First-principles data

non-crystalline HfO<sub>2</sub> with 6.7 surface OH groups per square nanometer, reaction Hf(NMe2)4 → HfC8H24N4(H)* (in which the surface's O-H bond parts, with what it took from the surface in brackets; Hf(NMe2)4 = tetrakis(dimethylamido)hafnium) at a full inhibitor layer of dichlorodimethylsilane (bound by SiMe2Cl2 + H* → SiC2H6Cl* + HCl; 3.3 per nm²), less one molecule per cell,, 1.19 nm² surface unit cell, gas-phase pressure of 10 Pa by transition-state theory on ωB97M-V//r2SCAN+rVV10 (remark: not checked against measurements; a product has no bond to the surface, and might desorb; one patch of a glass that a learned potential made; the product can fall back, so it assumes a further step that takes 1 s; with estimated vibrations) → log10 of net reaction events per site per second at 150 °C, disregarding competing reactions -14.7, log10 of net reaction events per site per second at 250 °C, disregarding competing reactions -15.9, log10 of net reaction events per site per second at 350 °C, disregarding competing reactions -16.7
non-crystalline SiO<sub>2</sub> with 4.1 surface OH groups per square nanometer, reaction O-H* + SiH2I2 → O-SiH2I* + HI at a full inhibitor layer of (dimethylamino)trimethylsilane (bound by SiMe3(NMe2) + H* → SiC3H9* + C2H7N; 2.8 per nm²), less one molecule per cell,, supercell area of 1.45 nm² by optB88-vdW//r2SCAN+rVV10 (remark: not checked against measurements; from a constrained structure, not a true saddle; one patch of a glass that a learned potential made; the slab has a lower form) → transition-state energy referenced to the reactants at infinite separation 0.27 eV, ΔE‡ (from the adsorbed state) 0.95 eV, ΔE‡ shift of the TS level by the inhibitor (inhibited − uninhibited, best site on each) 0.13 eV
clean W(110), reaction SiH3(NiPr2) → SiH2(NiPr2)* + H* (SiH3(NiPr2) = (diisopropylamino)silane) at a full inhibitor layer of butanethiol (bound by BuSH → C4H9S* + ½ H2; 6.1 per nm²), less one molecule per cell,, supercell area of 1.48 nm² by optB88-vdW//r2SCAN+rVV10 (remark: not checked against measurements; the reference layer relaxed to a lower form; the top may be a constrained point on the way into the layer) → transition-state energy referenced to the reactants at infinite separation 0.43 eV
clean TiN(100) surface, reaction Mo(cht)(CO)3 → Mo(cht)(CO)2* + CO* (Mo(cht)(CO)3 = tricarbonyl(cycloheptatriene)molybdenum) at a full inhibitor layer of aniline (bound by aniline → C6H6N* + ½ H2; 4.5 per nm²), supercell area of 1.78 nm² by optB88-vdW//r2SCAN+rVV10 (remark: not checked against measurements; from a constrained structure, not a true saddle; the inhibitors move aside, over an unknown barrier) → transition-state energy referenced to the reactants at infinite separation 4.18 eV, ΔE‡ (from the adsorbed state) 4.82 eV, ΔE‡ shift of the TS level by the inhibitor (inhibited − uninhibited, best site on each) 5.03 eV